Formula & Symmetry & System & Theory & Result \\
\hline
monoclinic C7H4O2SZn & C2/c, monoclinic & - & HSE06 & calculated layer band gap 3.81 eV \\
scheelite-type SrMoO4 & I41/a, tetragonal & (101) face, top layer O, then O, Mo and O & r²SCAN & filled surface states above valence top 0.68 eV; tensile surface stress averaged over directions 0.6 N/m \\